First-principles data

| Compound | Symmetry | Case | Theory | Distance from the N atom to its nearest neighbour, Al (charge 0) [Å] | Displacement of the N atom from the lattice site (charge 0) [Å] |
|---|---|---|---|---|---|
| Al4AsSb3 | P-43m | N_As, ordered phase of the alloy | HSE06 | 2.03 | 0.01 |